## Zr4Rh4In3Ga (Imm2)
hybrid DFT (HSE06) results
remark: doubtful: it includes the strain energy of another functional's geometry
energy of mixing from ZrRhGa and ZrRhIn in the P-6m2 structure: 6.884 meV/atom

## Ga1 In1 Rh2 Zr2 (Amm2, no. 38)
hybrid DFT (HSE06) results
remark: doubtful: it includes the strain energy of another functional's geometry
energy of mixing from ZrRhGa and ZrRhIn in the P-6m2 structure: 24.63 meV/atom